MnV (space group P-6m2) was studied in PBEsol, where its formation energy equals 0.2 eV/atom.
Pb3SnTi2O9 (space group Cmm2) was studied in r2SCAN (remark: doubtful: it includes the strain energy of another functional's geometry), where its formation energy equals -2.3 eV/atom.